{"formula": "antipolar orthorhombic (Pbca) Hf0.5Zr0.5O2 with W on 12.5% of the cation sites and charge-compensating vacancies on 6.25% of the cation sites", "case": "stress-free, one quasi-random Zr14Hf12W4O64 cell", "xc": "r2SCAN+rVV10", "mean Bader charge on W atoms [e]": 3.11, "mean Bader charge on Hf atoms [e]": 2.72, "mean Bader charge on Zr atoms [e]": 2.68, "mean Bader charge on O atoms [e]": -1.29}
{"formula": "non-polar orthorhombic (Pbcn) Hf0.5Zr0.5O2 with W on 6.25% of the cation sites and compensating vacancies on 3.12% of the cation sites", "case": "stress-free, one quasi-random Zr15Hf14W2O64 cell", "xc": "r2SCAN+rVV10", "mean Bader charge on W atoms [e]": 3.17, "mean Bader charge on Hf atoms [e]": 2.73, "mean Bader charge on Zr atoms [e]": 2.70, "mean Bader charge on O atoms [e]": -1.33}